Calculated properties

Crystal & Space group & Theory & Density [g/cm3] & Energy above the lowest-energy combination of other phases [meV atom⁻¹] & E_coh per atom [eV/atom] & measured \\
\hline
KNa₂Cu₃P₂ & R3̄m, #166 & r2SCAN & 3.60 & -28 & 3.12 & - \\
CsMnIO₆ & P312, #149 & r²SCAN+rVV10 & 4.61 & 10 & 3.83 & - \\
europium dibromide (EuBr₂) & P4₂/mnm, #136 & r2SCAN & 4.50 & 36 & 3.90 & EuBr2 (P4/n): density = 5.44 g/cm³ \\
CoFeO₃ & R3c, #161 & r2SCAN & 5.88 & 53 & 5.04 & - \\
tin(II) chloride fluoride (SnClF) & Pnma, #62 & r²SCAN+rVV10 & 4.16 & 28 & 3.72 & - \\
Rb2NaRuCl6 & P-3m1 & r²SCAN+rVV10 & 3.15 & 19 & 3.45 & - \\
K₂ThO₃ & C2/c, #15 & PBE & 5.38 & 68 & 5.42 & K2ThO3 (monoclinic, Li2TiO3 type, C2/c): density = 5.4 g/cm³ (experimental density) \\
bismuth telluride iodide (BiTeI) & P3m1, #156 & r2SCAN & 6.32 & -33 & 2.36 & density = 6.91 g/cm³ (experimental density) \\